DFT results

crystal, space group, system, method, remark, result
Ni₂FeGe, P4/mmm, -1% equibiaxial strain in (001), GGA-PBEsol, not the ground state, strain normal to the (001) plane 0.957 %
ZnIn2O4, I4/mmm, -, GGA-PBEsol, -, formation energy -1.1 eV/atom